Calculated properties

[RPBE-D3//r²SCAN+rVV10] atomic H on the mono-Cl Ge(100) 2×1 dimer surface, adsorbate surface density 0.78 × 10¹⁸ m⁻² (remark: not checked against measurements; distant slab atoms move, so it may depend on the cell's size; a bond of the surface opens): E_ads (negative for stable adsorption) = -1.42 eV, Ead referenced to 0.5 H2 = 0.87 eV
[LAK ΔSCF on r²SCAN geometries] amorphous InGaZnO4, O atom (neighbours Ga at 1.79 Å (which has 4 O), Zn at 1.98 Å (3 O), In at 2.11 Å (6 O); 3.61 Å from the defect) at an O vacancy holding one H (charge -1; as H on metal; the missing O was bonded to 1 In, 1 Ga and 2 Zn; nearest metals Ga at 2.0 Å, In at 2.1 Å, Zn at 2.3 Å, Zn at 2.4 Å and In at 3.6 Å) (remark: not checked against measurements; a learned potential made the glass; it may ionize in a larger cell; metals trap two of the electrons, and in HSE06 such forms are almost never as stable as charge +1; without the cell's charged background, about 0.2 eV higher per unit of positive charge): O 1s binding energy relative to the average for oxygen in the defect-free film = -0.78 eV
[r2SCAN meta-GGA] missing O atom near the interface of amorphous HfO2 with amorphous InGaZnO4, 2.6 Å into the amorphous InGaZnO4 from interface 2, total charge 0, reaction: the O vacancy + H2 → 2 H on its cations (remark: one path at one site in one model; not checked against measurements): energy of the reaction-path starting point relative to the neutral site and H2 at infinite separation = 0.67 eV, ETS relative to neutral site + H2(g) = 1.17 eV, final-state energy on the reaction path, measured from the unreacted neutral site and isolated H2 = 0.10 eV
[r²SCAN+rVV10] a single Nb adatom on two layers of pseudomorphic Nb on W(110) (remark: functionals disagree on its spin; the added element's arrangement is assumed): nearest-neighbor Nb distance at the saddle point of the minimum-barrier hop = 2.52 angstrom, adatom z coordinate at the saddle point of the easiest hop, with the clean surface's topmost atom at z = 0 = 1.96 angstrom, Bader charge at the saddle point for the most favorable hop = -0.01 e, Hirshfeld spin moment (absolute value) of the diffusing adatom at the top of the lowest hopping barrier = 1.65 μ_B
[transition-state theory on r²SCAN+rVV10] a-SiO2 (4.1 OH/nm²), reaction O-H* + Ru(EtCp)2 → O-Ru(EtCp)* + EtCpH (Ru(EtCp)2 = bis(ethylcyclopentadienyl)ruthenium) at a full inhibitor layer of benzotriazole (bound by benzotriazole + OH* → C6H4N3* + H2O; 2.1 per nm²), less one molecule per cell,, 1.45 nm² surface unit cell, gas-phase pressure of 10 Pa (remark: not checked against measurements; one patch of a glass that a learned potential made; the reference layer relaxed to a lower form; the slab has a lower form; with estimated vibrations): lg(k_des/s⁻¹) for gaseous product desorption, T = 250 °C = 2.1, log10 of the site-normalized forward reaction rate in s⁻¹ at 250 °C, treating the reaction as irreversible = -8.8
[scalar-relativistic r²SCAN] isolated La⁰–Hf⁰ atom pair, collision: head-on, energy: CM frame, electronic state: lowest found (remark: not checked against measurements): distance of closest approach r0 at E = 300 eV = 0.999 angstrom, distance of closest approach r0 at E = 1000 eV = 0.749 angstrom, distance of closest approach r0 at E = 3000 eV = 0.554 angstrom
[DD-RSH-CAM] MgAl2O4 spinel (Fd-3m), Cu on Mg's site (remark: less sure for a partly filled d or f shell; the carriers may be the host's own; a charge may not be stable; the host's gap may be too wide; this method missed its lab check): transition level ε(+/3+) measured from the VBM = 1.43 eV, transition level ε(+/3+) measured down from the CBM = 7.80 eV
[r²SCAN-D4//ωB97X-D3(BJ)] reaction MoCl(CO)(g) → Mo(CO)(g) + Cl(g) (remark: not checked against measurements): ΔE_diss(0 K) = 4.80 eV
[TASK on r²SCAN geometries] InP (F-43m) with Be on 3.7% of the In sites (7.3×10²⁰ cm⁻³), periodic array of neutral dopants, at the undoped r2SCAN+rVV10 lattice, no spin-orbit coupling (remark: not checked against measurements): change in VBM energy due to doping, with the host atom cores as reference = 0.043 eV, fraction of spectral weight preserved at the valence band edge = 98 %, percentage contribution of beryllium to the valence band maximum (VBM) = 0.3 %, dopant-induced CB edge shift (host-core reference) = 0.051 eV, band-unfolding weight of the CBM state = 99 %, Be contribution to the conduction band minimum = 0.7 %
[transition-state theory on optB88-vdW//r²SCAN+rVV10] a-Al2O3 (7.2 OH/nm²), reaction [C2H5O]* + MoCl5 → Cl* + [C2H5O]MoCl4 at a full inhibitor layer of ethanol (bound by EtOH + OH* → C2H5O* + H2O; 5.4 per nm²), 1.11 nm² surface unit cell, gas-phase pressure of 10 Pa (remark: not checked against measurements; in the adsorbed product the ligand only bridges to the surface; one patch of a glass that a learned potential made; the slab has a lower form; with estimated vibrations): Arrhenius activation energy of the gaseous product's desorption step, 400 °C = 1.47 eV, lg(k_des/s⁻¹) for gaseous product desorption, T = 400 °C = 9.9
[B2GP-PLYP-D3(BJ)//ωB97X-D3(BJ)] gaseous AlMe2(NH3), name: amminedimethylaluminium (remark: not checked against measurements): VIE = 5.82 eV, adiabatic ionization energy = 4.84 eV, EA (vertical) = 0.12 eV, adiabatic electron affinity Eea = 0.23 eV, vertical electron detachment energy of the anion = 0.42 eV
[TASK] missing Si atom close to the Si4O5N2/Si(001) heterointerface, depth 8.9 Å in Si (interface 2), site coordinated by 4 Si (remark: one site in one model; one charge is only metastable; a nearby site is lower; a lower state of another sort isn't counted; a broken-symmetry spin state; the same calculation in HSE06 missed its lab check): thermodynamic transition level ε(+1/0) relative to the Si valence band maximum = -0.20 eV